DFT results

Q: What does HSE06 give for a Re atom occupying a Hf lattice site in ferroelectric orthorhombic hafnium dioxide?
A: The highest stable charge is 3 e and the lowest stable charge is -3 e.